[RPBE] diamond-cubic Ge, nearest-neighbor S(Ge)–B(Ge) pair, C_3v configuration in the +1 charge state, lattice constants fixed at measured values: average B–Ge bond length (3 bonds of the defect B, 64-site supercell, single k-point) = 2.076 Å, average S–Ge bond length (3 bonds of the defect S, 64-site supercell, single k-point) = 2.433 Å